First-principles data

Crystal & Space group & Functional & Volume per atom [Å^3/atom] \\
\hline
Sr$_{2}$TiVO$_{6}$ & P4/mbm & r2SCAN+U & 11.8 \\
CaY$_{3}$Au$_{6}$ & P4/mmm & r²SCAN & 21.9 \\